## A15 Mo3Ge [Pm-3n], r2SCAN structure
DFT (r2SCAN) results
ballistic-limit conductance per cross-sectional area, current crossing the (001) plane: 0.820 ×10¹⁵ S/m²
ballistic-limit conductance per cross-sectional area, current crossing the (110) plane: 0.783 ×10¹⁵ S/m²
ballistic-limit conductance per cross-sectional area, current crossing the (111) plane: 0.784 ×10¹⁵ S/m²

## fcc Ir, cell and coordinates from the r²SCAN meta-GGA
DFT-PBEsol results
ballistic-limit conductance per cross-sectional area, current crossing the (001) plane: 2.04 ×10¹⁵ S/m²
ballistic-limit conductance per cross-sectional area, current crossing the (110) plane: 2.03 ×10¹⁵ S/m²
ballistic-limit conductance per cross-sectional area, current crossing the (111) plane: 1.91 ×10¹⁵ S/m²

## LiLaSn2 [Cmcm, no. 63], structure optimized with r2SCAN, axes chosen so that b > a > c
DFT-PBEsol results
ballistic-limit conductance per cross-sectional area, current crossing the (111) plane: 0.264 ×10¹⁵ S/m²

## LaRhGe2 [Cmcm, no. 63], structure optimized with r2SCAN, axes chosen so that b > a > c
DFT (r2SCAN) results
ballistic-limit conductance per cross-sectional area, current crossing the (111) plane: 0.589 ×10¹⁵ S/m²

## Zr5Al3C [P63/mcm], r2SCAN structure
DFT-PBEsol results
ballistic-limit conductance per cross-sectional area, current crossing the (0001) plane: 0.769 ×10¹⁵ S/m²
ballistic-limit conductance per cross-sectional area, current crossing the (10-10) plane: 0.273 ×10¹⁵ S/m²
ballistic-limit conductance per cross-sectional area, current crossing the (11-20) plane: 0.275 ×10¹⁵ S/m²
ballistic-limit conductance per cross-sectional area, current crossing the (10-11) plane: 0.628 ×10¹⁵ S/m²

## PdAl [P213], r2SCAN structure
hybrid DFT (HSE06) results
ballistic-limit conductance per cross-sectional area, current crossing the (001) plane: 0.415 ×10¹⁵ S/m²
ballistic-limit conductance per cross-sectional area, current crossing the (110) plane: 0.402 ×10¹⁵ S/m²
ballistic-limit conductance per cross-sectional area, current crossing the (111) plane: 0.417 ×10¹⁵ S/m²

## Na2HgPb [Cmcm, no. 63], r2SCAN-relaxed structure, c < b < a
hybrid DFT (HSE06) results
ballistic-limit conductance per cross-sectional area, current crossing the (111) plane: 0.133 ×10¹⁵ S/m²

## TaNiGe [Pnma, no. 62], structure optimized with r2SCAN, axes chosen so that c > a > b
hybrid DFT (HSE06) results
ballistic-limit conductance per cross-sectional area, current crossing the (111) plane: 0.362 ×10¹⁵ S/m²

## Sc5Rh2In4 [Pbam, no. 55], structure optimized with r2SCAN, axes chosen so that b > a > c
LAK results
ballistic-limit conductance per cross-sectional area, current crossing the (001) plane: 0.418 ×10¹⁵ S/m²
ballistic-limit conductance per cross-sectional area, current crossing the (100) plane: 0.246 ×10¹⁵ S/m²
ballistic-limit conductance per cross-sectional area, current crossing the (010) plane: 0.243 ×10¹⁵ S/m²
ballistic-limit conductance per cross-sectional area, current crossing the (110) plane: 0.246 ×10¹⁵ S/m²
ballistic-limit conductance per cross-sectional area, current crossing the (101) plane: 0.417 ×10¹⁵ S/m²
ballistic-limit conductance per cross-sectional area, current crossing the (011) plane: 0.418 ×10¹⁵ S/m²

## C14 Laves phase LuRe2, cell and coordinates from the r²SCAN meta-GGA
r²SCAN + spin-orbit coupling results
ballistic-limit conductance per cross-sectional area, current crossing the (0001) plane: 0.515 ×10¹⁵ S/m²
ballistic-limit conductance per cross-sectional area, current crossing the (10-10) plane: 0.477 ×10¹⁵ S/m²
ballistic-limit conductance per cross-sectional area, current crossing the (11-20) plane: 0.489 ×10¹⁵ S/m²
ballistic-limit conductance per cross-sectional area, current crossing the (10-11) plane: 0.514 ×10¹⁵ S/m²

## ScRuSi [P-62m, no. 189], cell and coordinates from the r²SCAN meta-GGA
hybrid DFT (HSE06) results
ballistic-limit conductance per cross-sectional area, current crossing the (0001) plane: 0.377 ×10¹⁵ S/m²
ballistic-limit conductance per cross-sectional area, current crossing the (10-10) plane: 0.0572 ×10¹⁵ S/m²
ballistic-limit conductance per cross-sectional area, current crossing the (11-20) plane: 0.0565 ×10¹⁵ S/m²
ballistic-limit conductance per cross-sectional area, current crossing the (10-11) plane: 0.328 ×10¹⁵ S/m²

## Ta2Be [I4/mcm, no. 140]
LAK results
remark: not checked against measurements
ballistic-limit conductance per cross-sectional area, current crossing the (001) plane: 0.641 ×10¹⁵ S/m²
ballistic-limit conductance per cross-sectional area, current crossing the (100) plane: 0.505 ×10¹⁵ S/m²
ballistic-limit conductance per cross-sectional area, current crossing the (110) plane: 0.518 ×10¹⁵ S/m²
ballistic-limit conductance per cross-sectional area, current crossing the (101) plane: 0.618 ×10¹⁵ S/m²
ballistic-limit conductance per cross-sectional area, current crossing the (111) plane: 0.600 ×10¹⁵ S/m²
ballistic conductance per area, mean over all planes: 0.574 ×10¹⁵ S/m²

## YMgGa [P-62m, no. 189], cell and coordinates from the r²SCAN meta-GGA
LAK results
ballistic-limit conductance per cross-sectional area, current crossing the (0001) plane: 0.111 ×10¹⁵ S/m²
ballistic-limit conductance per cross-sectional area, current crossing the (10-10) plane: 0.0541 ×10¹⁵ S/m²
ballistic-limit conductance per cross-sectional area, current crossing the (11-20) plane: 0.0525 ×10¹⁵ S/m²
ballistic-limit conductance per cross-sectional area, current crossing the (10-11) plane: 0.0988 ×10¹⁵ S/m²

## Hf2PbC MAX phase, cell and coordinates from the r²SCAN meta-GGA
DFT (r2SCAN) results
ballistic-limit conductance per cross-sectional area, current crossing the (0001) plane: 0.266 ×10¹⁵ S/m²
ballistic-limit conductance per cross-sectional area, current crossing the (10-10) plane: 0.665 ×10¹⁵ S/m²
ballistic-limit conductance per cross-sectional area, current crossing the (11-20) plane: 0.669 ×10¹⁵ S/m²
ballistic-limit conductance per cross-sectional area, current crossing the (10-11) plane: 0.658 ×10¹⁵ S/m²

## Mo2BC [Cmcm, no. 63], structure optimized with r2SCAN, axes chosen so that b > a > c
DFT (r2SCAN) results
remark: the lattice has imaginary phonons at 295 K in one or more functionals
ballistic-limit conductance per cross-sectional area, current crossing the (001) plane: 0.768 ×10¹⁵ S/m²
ballistic-limit conductance per cross-sectional area, current crossing the (100) plane: 0.788 ×10¹⁵ S/m²
ballistic-limit conductance per cross-sectional area, current crossing the (010) plane: 0.412 ×10¹⁵ S/m²
ballistic-limit conductance per cross-sectional area, current crossing the (110) plane: 0.780 ×10¹⁵ S/m²
ballistic-limit conductance per cross-sectional area, current crossing the (101) plane: 0.761 ×10¹⁵ S/m²
ballistic-limit conductance per cross-sectional area, current crossing the (011) plane: 0.761 ×10¹⁵ S/m²

## La5Ru3Al2 [I2_13, no. 199], cell and coordinates from the r²SCAN meta-GGA
hybrid DFT (HSE06) results
ballistic-limit conductance per cross-sectional area, current crossing the (001) plane: 0.223 ×10¹⁵ S/m²
ballistic-limit conductance per cross-sectional area, current crossing the (110) plane: 0.222 ×10¹⁵ S/m²
ballistic-limit conductance per cross-sectional area, current crossing the (111) plane: 0.222 ×10¹⁵ S/m²

## Nb6Zn7 [R-3m, no. 166], cell and coordinates from the r²SCAN meta-GGA
DFT-PBEsol results
ballistic-limit conductance per cross-sectional area, current crossing the (0001) plane: 0.279 ×10¹⁵ S/m²
ballistic-limit conductance per cross-sectional area, current crossing the (10-10) plane: 0.234 ×10¹⁵ S/m²
ballistic-limit conductance per cross-sectional area, current crossing the (11-20) plane: 0.232 ×10¹⁵ S/m²
ballistic-limit conductance per cross-sectional area, current crossing the (10-11) plane: 0.239 ×10¹⁵ S/m²